Cd<sub>3</sub>Hg<sub>2</sub>Zn<sub>3</sub>S<sub>8</sub> [P3m1, #156] (at 1.5 GPa) was studied in GGA-PBEsol (remark: without LO-TO splitting), where its highest zone-center phonon frequency equals 342 cm⁻¹.